Simulation summary

Mn2Hf3Ta2O13 (P1) by PBE => mean atomic volume 11.3 Å3/atom
FeAgO$_{3}$ (R-3c) by r2SCAN => mean atomic volume 10.3 Å3/atom
Fe$_{3}$NaRb$_{2}$O$_{6}$ (I2$_{1}$2$_{1}$2$_{1}$) by r2SCAN => mean atomic volume 15.9 Å3/atom
ReBaO$_{3}$Cl$_{3}$ (Pmn2$_{1}$) by r²SCAN+rVV10 => mean atomic volume 21.7 Å3/atom
Ir$_{5}$Co$_{2}$Lu$_{3}$B$_{2}$ (Cm) by r2SCAN => mean atomic volume 14.8 Å3/atom
Ir$_{2}$TaSc (P4$_{2}$/mmc) by PBE => mean atomic volume 16.6 Å3/atom
BeHf4N5 (R3m) by r2SCAN => mean atomic volume 11.1 Å3/atom
RbPF6 (Fm-3m) by r2SCAN => mean atomic volume 21.6 Å3/atom
Be$_{2}$BaAs$_{2}$ (I4/mmm) by r2SCAN => mean atomic volume 19.8 Å3/atom
Mg3PoS2 (Cmc21) by r2SCAN => mean atomic volume 26.6 Å3/atom
TiTc2Ga (P4/mmm) by r2SCAN => mean atomic volume 14.6 Å3/atom
ZnMg$_{2}$S$_{3}$ (C2/m) by r²SCAN+rVV10 => mean atomic volume 17.0 Å3/atom
GaTeSe$_{5}$Cl$_{3}$ (Cm) by rev-vdW-DF2 => mean atomic volume 36.3 Å3/atom
Ti$_{2}$La$_{2}$Sb$_{2}$O$_{3}$ (I4/mmm) by r2SCAN => mean atomic volume 19.6 Å3/atom
MnSb2 (Pnnm) by LDA => mean atomic volume 19.6 Å3/atom
NbScF$_{6}$ (Fm-3m) by r2SCAN => mean atomic volume 17.2 Å3/atom